Simulation summary

Calculations on the (110) surface of MgZnTe2 (Pmc21) (7.8 Å film) with PET-OMat-S (machine-learned potential) yield a specific surface energy of 0.2 J/m^2.
With DFT-LDA, we obtain for ordered In0.2Ga0.4Al0.4Sb0.8As0.2 (Cm) a theoretical bandgap of 0.3 eV.
Calculations on the (001) surface of LiAlO2 (P41212) (9.4 Å film) with rSCAN yield an ionisation energy of 6.7 eV.
Calculations on a neutral Si-on-Sn antisite (site 1 of 2) in a sheet of Sn3SiS8 (24-atom cell) with HSE06@PBE yield a theoretical widest DOS gap near the Fermi level E_F of 2.034 eV and a theoretical HOMO-LUMO gap of 2.034 eV.
Calculations on Ga1 In5 Sb6 (Pm) with PET-OMat-S (machine-learned potential) yield a bulk modulus B of 40 GPa.
Calculations on ordered PtGe0.25Si0.75 (Pm) with rev-vdW-DF2 yield an electronic density of states near the Fermi level (within about 0.4 eV) of 0.256 states/eV per atom.
With DFT (PBE), we obtain for a sheet of GeSe2 a theoretical widest DOS gap near the Fermi level E_F of 0.567 eV and a theoretical HOMO-LUMO gap of 0.567 eV.
With DFT (PBEsol), we obtain for the (10-11) Al1 Ga1 O3 surface (R-3) (8.1 Å film) an electron affinity (EA) of 4.5 eV.
With WC, we obtain for the (11-20) In2 N1 P1 surface (P3m1) (5.8 Å film) a specific surface energy of 0.7 J/m^2.
Calculations on Co2 Ni1 Si6 (I4/mmm) with DFT-LDA (remark: doubtful: it includes the strain energy of another functional's geometry) yield an E_form of -0.5 eV per atom.
With vdW-DF, we obtain for the (110) surface of Ba2CaMoO6 (Fm-3m) (6.0 Å film) an ionisation energy of 4.6 eV.
With r2SCAN+rVV10, we obtain for the (001) N3 Nb1 Ti2 surface (I4/mmm) (12.8 Å film) a theoretical bandgap of 0.0 eV.
With DFT (PBEsol), we obtain for the neutral In vacancy (next to 4 As) in ordered In0.5Ga0.5P0.5As0.5 (P3m1) (32-atom cell, from the pure elements) (remark: doubtful) an energy of formation of 2.0 eV.
Calculations on the (010) surface of Pd7Se2 (P21/c) (10.7 Å film) with r2SCAN meta-GGA yield an E_vac − E_F of 4.8 eV.
Calculations on Mg3SSe2 (I-4m2) with HSE06@PBE yield a theoretical widest DOS gap near the Fermi level E_F of 3.737 eV and a theoretical HOMO-LUMO gap of 3.737 eV.
Calculations on O4 Sc1 Ta1 (P21) with DFT (PBE) yield an average electron effective mass of 2.00 m_0.
With HSE06@PBE, we obtain for the (11-20) C2 Si1 Zr1 surface (P63mc) (8.4 Å film) a theoretical bandgap of 0.8 eV.
Calculations on the (001) scheelite HfGeO4 surface (7.8 Å film) with DFT (PBEsol) yield an ionisation energy of 7.6 eV.
With DFT (PBEsol), we obtain for Ge3 Mg1 Mn6 Sn3 (P-6m2) an electronic density of states near the Fermi level (within about 0.4 eV) of 0.628 states/eV per atom, a spin polarization ratio near the Fermi energy of -9.43 %, a highest spin moment of any atom of 2.180 μ_B and a mixing enthalpy with respect to P6/mmm MgMn6Sn6 and P6/mmm MgMn6Ge6 of 62.19 meV per atom.
Calculations on Hf1 O12 Si3 Ti2 (P1) with DFT (PBEsol) yield a cell volume per atom of 16 Å3/atom.
Calculations on the neutral H vacancy in Al3 H6 Na1 O14 Se2 (R-3m) (26-atom cell, from the pure elements) with SevenNet-0 (machine-learned potential) yield an energy of formation of 3.3 eV.
With PET-OMat-S (machine-learned potential), we obtain for a neutral Ti vacancy (site 1 of 2) in Ba2SrTi3O9 (Pm) (30-atom cell, from the pure elements) an energy of formation of 14.1 eV.
With DFT (PBEsol), we obtain for Hf2Zr2TiN5 (R-3m) an electronic density of states near the Fermi level (within about 0.4 eV) of 0.340 states/eV per atom.
With optB88-vdW, we obtain for the (100) Cu3 Se2 surface (P-421m) (9.6 Å film) an E_vac − E_F of 5.7 eV.